First-principles data

clean Si(111)-2×2 with adatoms, band of the antisymmetric deformation of SnH3 bonded to Si (2 modes per cell) at the reacting site after the step SnH4(g) → SnH3* + H* (at an adatom and the nearest rest atom (bare Si and bare Si)), 1.5 nm² cell / GGA-PBEsol (remark: not checked against measurements; the product may have lower forms; rough, from few k-points) / sum of the two in-plane components of the infrared intensity per cell: 140 km/mol
α-cristobalite SiO2(101) with 4.9 single silanols per nm², band of the umbrella of CH3 bonded to N (4 modes per cell) at the reacting site after the step O-H* + SiMe2(NMe2)2 → O-SiMe(NMe2)2* + CH4, 1.6 nm² cell / rev-vdW-DF2 (remark: not checked against measurements; the product may have lower forms) / I_IR per cell (E ⊥ surface): 3.1 km/mol